Task: estimate the PET-MAD-S 1.6 (machine-learned potential) result for a neutral vacancy on the palladium sublattice (V$_\text{Pd}$) (site 1 of 3) in vysotskite (palladium monosulfide) (32-atom cell, Pd-rich).
Answer: defect formation energy 2.34 eV

Q: What does PET-OMat-S (machine-learned potential) give for Ca3Si5Ge [R3]?
A: The incompressibility is 58 GPa.

Q: What does HSE06@PBE give for the (010) face of ordered GaP$_{0.5}$As$_{0.25}$Sb$_{0.25}$ [Cm] (10.0 Å film)?
A: The E$_{vac}$ − E$_{VBM}$ is 5.32 eV.

Q: What does DFT-PBE give for aluminum on the lithium site (Al$_\text{Li}$) in LiAuCu [Imma] (25% Al)?
A: The cell parameter a is 4.852 Å, the cell length b is 5.505 Å, the cell parameter along the c axis is 7.267 Å, the average distance from the dopant site to its 16 nearest neighbors is 3.083 Å and the change in average atomic volume is -1.359 %.